Simulation summary

Crystal, Symmetry, Case, Functional, Result
NiAl2O4, I41/amd, -, HSEsol, largest atomic spin magnetic moment 1.743 μB
Y5Te, P4/mmm, -, HSE06, DOS within ~0.2 eV of EF 1.291 states/eV per atom
SnSi8C, R3m, -, GGA-PBEsol, cell parameter a 3.762 Å; c 46.99 Å; mass density 3.074 g/cc; mean nearest-neighbour (NN) spacing 2.246 Å; min. internuclear distance 1.907 Å
Li3SmBi2, P-3m1, -, v2-sregTM, computed band gap 0.0 eV
Sc3ZnAl2, P4/mmm, -, r²SCAN, E_form -0.5 eV per atom
Ca3LaZn8, P3, -, vdW-DF2, DOS within ~0.4 eV of EF 0.543 states/eV per atom
LaIrGe, P6_3/mmc, "neutral iridium on the germanium site (IrGe), 24-atom cell", r²SCAN, DOS within ~0.4 eV of EF 0.712 states/eV per atom
InAl3As2P2, Pmm2, -, GFN1-xTB (tight binding), transverse acoustic velocity vT in polycrystalline form 2.675 km/s; θD^el 315.7 K